DFT results

crystal	space group	system	theory	remark	relative enthalpy ΔH vs. the face-centered cubic structure [meV atom⁻¹]
Xe	Im-3m	under an applied pressure of 4 GPa	HISS	doubtful: it includes the strain energy of another functional's geometry	24.46